DFT results

With r²SCAN, we obtain for FeAu [Pm-3m] (remark: not the ground state; doubtful) a D_calc of 13.70 g/cm^3. Calculations on Te2BiAsCl2 [Cm, #8] with rVV10 yield a cell volume per atom of 30.7 Å³ per atom.